1. Al3PAs2 in #156, (11-20) surface plane, 8.0 Å film: PBE mean distance to the closest neighbouring atom 2.406 Å, height difference between the highest and lowest nuclei in the film 6.605 Å, shortest interatomic contact 2.338 Å